When a ruthenium-for-aluminum substitution in alpha-Al2O3 (charge -2, spin 1/2, about C1 symmetry, nucleus: Ru with 6 O at 2.10 to 2.30 Å, part of the defect and with the most spin) is calculated with DFT-HSE06 (remark: transition-metal guests' couplings missed their lab check; this charge is never the stable one; the orbital term is left out, and may be large), the principal ¹⁰¹Ru hyperfine value (smallest in size) is -15.6 MHz, the principal ¹⁰¹Ru hyperfine value (middle in size) is 91.3 MHz, the principal ¹⁰¹Ru hyperfine value (largest in size) is 94.4 MHz and the core-polarization part of the isotropic ¹⁰¹Ru hyperfine coupling is 21.2 MHz.